Simulation summary

ordered Sn<sub>0.25</sub>Ge<sub>0.75</sub> [P-1, #2] by BEEF-vdW → density of states N(E) averaged over approximately E<sub>F</sub> ± 0.4 eV 0.079 states/eV per atom
V2MoFe [P4/mmm] by DFT-LDA → density of states N(E) averaged over approximately E<sub>F</sub> ± 0.4 eV 0.924 states/eV per atom
CaAg<sub>4</sub>Al<sub>8</sub>Si [P4mm, #99], neutral Si-on-Ag antisite (Si<sub>Ag</sub>) (site 2 of 4), 28-atom host supercell by r2SCAN meta-GGA → density of states N(E) averaged over approximately E<sub>F</sub> ± 0.4 eV 0.271 states/eV per atom
Sr2Zn2In5Ga [Amm2] by DFT-LDA → density of states N(E) averaged over approximately E<sub>F</sub> ± 0.4 eV 0.313 states/eV per atom
CoNiSi [Pnma], Mo substituting for Co, 1 in 8 by HSEsol → density of states N(E) averaged over approximately E<sub>F</sub> ± 0.4 eV 0.478 states/eV per atom
MgPtSn [F-43m], neutral Mg interstitial, 24-atom cell by mBEEF → density of states N(E) averaged over approximately E<sub>F</sub> ± 0.4 eV 0.390 states/eV per atom
PrCu9Cd2 [P4/mbm] by r2SCAN meta-GGA → density of states N(E) averaged over approximately E<sub>F</sub> ± 0.4 eV 0.559 states/eV per atom, spin polarization near E<sub>F</sub> 32.79 %, max. atomic spin moment m<sub>s</sub> 2.011 μ_B
CaCu<sub>2</sub>GaGe [Imm2, #44], neutral Ge vacancy (V<sub>Ge</sub>), 25-atom host supercell by DFT (PBEsol) → density of states N(E) averaged over approximately E<sub>F</sub> ± 0.4 eV 0.397 states/eV per atom
ordered Zr<sub>0.375</sub>Ti<sub>0.625</sub>Si [Pm, #6] by DFT-LDA → density of states N(E) averaged over approximately E<sub>F</sub> ± 0.4 eV 0.399 states/eV per atom
Sr<sub>2</sub>InSn [P2<sub>1</sub>/m, #11], La incorporated on the Sr sublattice (La<sub>Sr</sub>) (next to 4 In and 3 Sn), on 1 of 16 sublattice sites by r²SCAN+D3(BJ)-ATM → density of states N(E) averaged over approximately E<sub>F</sub> ± 0.4 eV 0.474 states/eV per atom
Ba<sub>2</sub>Mg<sub>4</sub>GaSn<sub>3</sub> [C222, #21] by GAM → density of states N(E) averaged over approximately E<sub>F</sub> ± 0.4 eV 0.385 states/eV per atom
CaPt<sub>3</sub>Al<sub>2</sub> [P6/mmm, #191], Sc incorporated on the Ca sublattice (Sc<sub>Ca</sub>), with 16.7% scandium by r²SCAN+SOC → density of states N(E) averaged over approximately E<sub>F</sub> ± 0.4 eV 0.302 states/eV per atom